According to PET-OMat-S (machine-learned potential), NiAuAg3In in P-6m2 has a shear modulus (Hill average) of 17.68 GPa, a Young's modulus (Hill average) of 50.06 GPa, an elastic constant C11 of 142.6 GPa, an elastic constant C12 of 106.5 GPa, an elastic constant C13 of 56.96 GPa and an elastic constant C33 of 169.6 GPa.